First-principles data

Q: What does PBE+U give for intermetallic Gd4PtPb [F-43m, No. 216]?
A: The net spin moment is 5.0 Bohr magnetons per atom.

Q: What does PBEsol give for spinel CdY2Se4 (+0.75% shear strain between [110] and [001])?
A: The electron effective mass is 0.14 m_0.